Calculations on the gallium arsenide Ga38As33 (P31m, trigonal) with r2SCAN+rVV10 (remark: the magnetic order is undecided) yield a largest atomic moment of 0.08 μB, a magnetisation of 0.02 T and a size of the spin polarisation at Fermi level of 37 %.

Calculations on cuprous tetrachloroaluminate (CuAlCl4) (I-4, tetragonal) with HSE06 hybrid DFT yield a formation energy of -1.4 eV per atom.

Calculations on the cesium palladium selenide CsPd2Se2 (I4/mmm, tetragonal) with r2SCAN meta-GGA yield a density of 6.41 g/cm³, an energy above competing phases of 207 meV/atom, a cohesive energy of 3.36 eV/atom and a states at Fermi level of 0.98 per eV per atom.

Calculations on a (211) slab of copper selenide Cu3Se2 (Imma, orthorhombic) with r2SCAN meta-GGA yield a surface energy of 0.4 J/m².